[EAM (force field)] AlMo₅ (space group Cmmm): shear modulus (Hill average) = 91.72 GPa, Young's modulus (Hill average) = 237.2 GPa, Poisson's ratio (Hill average) = 0.293, longitudinal speed of sound in a polycrystal = 5.972 km/s, transverse speed of sound in a polycrystal = 3.231 km/s, elastic Debye temperature = 426.4 K
[MACE-MPA-0 (machine-learned potential)] Sn₃Si₂ (space group I4₁/amd): shear modulus (Hill average) = 17.42 GPa, Young's modulus (Hill average) = 47.27 GPa, elastic constant C11 = 72.63 GPa, elastic constant C12 = 37.14 GPa, elastic constant C13 = 48.95 GPa, elastic constant C33 = 84.77 GPa